First-principles data

amorphous InGaZnO4 surface carrying 6.9 × 10¹⁴ OH/cm², band of the bend of OH bonded to Ga and In (the 3rd highest in wavenumber of 3 such; one mode per cell) at the reacting site after the step O-H* + MoO2Cl2 → O-MoO2Cl* + HCl, cell covering 1.2 square nanometres | rev-vdW-DF2 (remark: such values missed their lab check in r2SCAN+rVV10; one small patch, and a learned potential made the glass; the product may have lower forms) | ω_harm: 646 cm^-1
zinc-blende SiGe (F-43m), B at the Ge position adjacent to P at the Ge position, an ordered alloy, charge 0, Cs symmetry, local vibrational mode: the 6th highest of 10, mostly of atoms other than the defect's B and P, in a phonon gap | DFT-r2SCAN (remark: its lab check passed, but had no case like this) | harmonic vibrational wavenumber: 326 cm^-1 | ω_harm (²⁸Si → ³⁰Si at one Si 2.10 Å from defect B): 322 cm^-1
bixbyite In2O3 (Ia-3), C on O's site next to Ga on In's site, charge +2, C1 symmetry, local vibrational mode: the 3rd highest of 3 found about its light atoms, mainly a stretch of Ga-C | DFT-r2SCAN (remark: its lab check passed, but had no case like this) | harmonic vibrational wavenumber: 802 cm^-1 | vibrational frequency in the harmonic approximation with the defect's C labelled as ¹³C rather than ¹²C: 793 cm^-1
hydroxylated α-cristobalite SiO2(101) (single silanols, 4.9 OH/nm²), band of the antisymmetric deformation of CH3 bonded to Si (6 modes per cell) at the reacting site before the step O-SiMe3* + WF6 → O-WF5* + SiMe3F (earlier: SiMe3(NMe2) binds at O-H and loses NMe2 as HNMe2), cell covering 1.6 square nanometres | rev-vdW-DF2 (remark: such values missed their lab check in r2SCAN+rVV10) | intensity-weighted mean harmonic frequency: 1414 cm^-1
β-phase Si3N4 (0001) surface with areal densities of 6.0 NH2/nm² and 6.0 NH/nm², loss peak (mostly the rock of CH3 bonded to N) in the infrared difference spectrum (after less before, reacting groups only, field normal to the surface, 20 cm-1 line width) of the step N-Hf(NH2)(NMe2)2* + NH3 → N-Hf(NH2)2(NMe2)* + HNMe2 (earlier: Hf(NMe2)4 binds at N-H and loses NMe2 as HNMe2, then NH3 replaces the grafted group's NMe2 with NH2, releasing HNMe2), cell covering 1.5 square nanometres | r2SCAN+rVV10 (remark: such values missed their lab check in r2SCAN+rVV10; the product may have lower forms) | ω_harm: 1269 cm^-1
clean Ir(111), band of the symmetric C-H stretch of CH3 bonded to Ir (one mode per cell) at the reacting site after the step SiMe3* → SiMe2* + Me* (earlier: SiMe3(NMe2) dissociates at its bond to NMe2), cell covering 1.0 square nanometres | rev-vdW-DF2 (remark: such values missed their lab check in r2SCAN+rVV10; the product may have lower forms) | ω_harm: 2917 cm^-1
amorphous HfO2 surface carrying 6.7 × 10¹⁴ OH/cm², band of the bend of OH bonded to two Hf (the 3rd highest in wavenumber of 3 such; one mode per cell) at the reacting site before the step O-H* + SiMe3(NMe2) → O-SiMe3* + HNMe2, cell covering 1.2 square nanometres | rev-vdW-DF2 (remark: such values missed their lab check in r2SCAN+rVV10; one small patch, and a learned potential made the glass) | ω_harm: 741 cm^-1
alpha-Al2O3 (R-3c), C at the O position adjacent to Ga at the Al position, charge +3, C1 symmetry, local vibrational mode: the 2nd highest of 2, an asymmetric O-C-O stretch | HSE06 at r2SCAN's lattice (remark: its lab check passed, but had no case like this) | harmonic vibrational wavenumber: 1025 cm^-1